DFT results

According to HSE06-D3(BJ)//r²SCAN+rVV10, the etch step (*O)3Si(OH) + HCl(g) → (*O)3SiCl + H2O(g) (HCl replacing OH) on amorphous SiO₂ with 1.4 × 10¹⁴ free OH groups/cm² (at the Si that starts bonded to O at 1.62, O at 1.64, O at 1.64 and O at 1.66 Å, whose 1.62 Å bond breaks, 1.45 nm² cell) (remark: one patch of a glass that a learned potential made; one site of one small amorphous model; other bonds change too; the surface is metastable, as it has a lower form) has a computed HOMO–LUMO gap of the thin slab after the step (including surface states, any gaseous product removed) of 6.92 eV, a top of the slab's occupied states relative to vacuum at the end of the step, with any evolved gas removed of -8.95 eV and an E_LUMO − E_vac of the slab (after the step, any gaseous product desorbed) of -2.04 eV.

According to HSE06-D3(BJ)//r²SCAN+rVV10, the etch step (*N)2(*NH)Sn(NH2) + HF(g) + H2O(g) → (*N)2(*NH)SnF + H2O(g) + NH3(g) (HF replacing NH2, with H2O as the proton's relay; Sn in place of the reacting Si atom) on (0001) face of beta-Si₃N₄ carrying 6.0 NH₂ and 6.0 NH groups per square nanometer (1.50 nm² cell) has a computed band gap of the thin slab before the reaction step, including surface states of 4.05 eV, a vacuum-aligned HOMO level of the starting slab of -4.85 eV, a pre-reaction lowest unoccupied energy level of the slab with respect to vacuum of -0.80 eV, a computed HOMO–LUMO gap of the thin slab after the step (including surface states, any gaseous product removed) of 4.32 eV, a top of the slab's occupied states relative to vacuum at the end of the step, with any evolved gas removed of -5.14 eV and an E_LUMO − E_vac of the slab (after the step, any gaseous product desorbed) of -0.83 eV.

At the HSE06-D3(BJ)//r²SCAN+rVV10 level, the etch step (*Si)2(*SiH)SiF + HF(g) + H2O(g) → (*Si)(*SiH)SiF2 + *SiH + H2O(g) (HF breaking the Si-Si back bond, with H2O as the proton's relay; biaxially strained by -2%) on H-terminated Si(100)-(2×1) (one H per dimer atom) (1.14 nm² cell) (remark: its k-points omit Γ, so the gap may be too wide) shows a computed band gap of the thin slab before the reaction step, including surface states of 2.07 eV, a vacuum-aligned HOMO level of the starting slab of -5.50 eV, a pre-reaction lowest unoccupied energy level of the slab with respect to vacuum of -3.43 eV, a computed HOMO–LUMO gap of the thin slab after the step (including surface states, any gaseous product removed) of 2.11 eV, a top of the slab's occupied states relative to vacuum at the end of the step, with any evolved gas removed of -5.68 eV and an E_LUMO − E_vac of the slab (after the step, any gaseous product desorbed) of -3.57 eV.

At the HSE06-D3(BJ)//r²SCAN+rVV10 level, the etch step (*Ge)(*GeH)(*Si)Si(OH) + HBr(g) → (*Ge)(*GeH)SiBr(OH) + *SiH (HBr breaking the Si-Si back bond) on Si₀.₅Ge₀.₅(100) surface with OH on the Si atom and H on the Ge atom of every dimer, on alternating sides of the dimer row (at the Si that starts bonded to O at 1.66, Si at 2.36, Ge at 2.40 and Ge at 2.47 Å, whose 2.36 Å bond breaks, 1.22 nm² cell) (remark: its k-points omit Γ, so the gap may be too wide; one random arrangement of the alloy; other bonds change too) shows a computed thin-slab band gap including surface states with the products adsorbed of 2.08 eV.

According to r²SCAN+rVV10, the etch step (*Ge)GeF3 + H2O(g) → *GeH + GeF3(OH)(g) (H2O breaking the last Ge-Ge back bond; once the site has reacted with 2 HF) on H-terminated Ge(100)-(2×1) (one H per dimer atom) (1.28 nm² cell) (remark: its k-points omit Γ, so the gap may be too wide; may include the relief of strain in an etched pit) has a computed HOMO–LUMO gap of the thin slab after the step (including surface states, any gaseous product removed) of 1.51 eV.